Calculated properties

With r²SCAN + Kubo-Greenwood on PBEsol geometries, we obtain for randomly distributed Al vacancies in Ru₂Al₃ (I4/mmm) (12.0 per 100 lattice sites, or 20% of the Al sites, atoms at rest, averaged over directions) (remark: not checked against measurements; the lattice partly rebuilt itself on relaxing; a cell changed shape, which a film might not allow; not fully relaxed) a residual (zero-temperature) resistivity of 202 μΩ cm and a ρ_res/c (c = defect concentration) of 17 μΩ cm per % of sites.